Calculated properties

α-cristobalite SiO2(101) with 4.9 single silanols per nm², band of the Si-O stretch of O bonded to Hf and Si (mixed with the Hf-O stretch of O bonded to Hf and Si; one mode per cell) at the reacting site after the step O-HfBr3* + H → O-HfBr2* + HBr (earlier: HfBr4 binds at O-H and loses Br as HBr), 1.6 nm² cell / r²SCAN+rVV10 (remark: the product may have lower forms) / mean bond length ⟨r⟩ of the stretching bonds 1.609 angstrom / Cartesian IFC between the bonded atoms in the bond direction 25.3 eV/Å² / participation of the named motion in the band 57 %
β-Si3N4(0001) covered with NH2 (6.0 nm⁻²) and NH (6.0 nm⁻²), band of the symmetric N-H stretch of NH2 bonded to Hf and N (one mode per cell) at the reacting site after the step N-HfCl3* + N2H4 → N-HfCl2(NHNH2)* + HCl (earlier: HfCl4 binds at N-H and loses Cl as HCl), 1.5 nm² surface cell / PBEsol (remark: the product may have lower forms) / mean bond length ⟨r⟩ of the stretching bonds 1.027 angstrom
amorphous HfO2 with 6.7 OH per nm², band of the O-H stretch of weakly hydrogen-bonded OH bonded to two Hf (the lower in wavenumber of 2 such; one mode per cell) at the reacting site after the step O-H* + HfCl4 → O-HfCl3* + HCl, 1.2 nm² cell / PBEsol (remark: one small patch, and a learned potential made the glass; the product may have lower forms) / mean bond length ⟨r⟩ of the stretching bonds 0.984 angstrom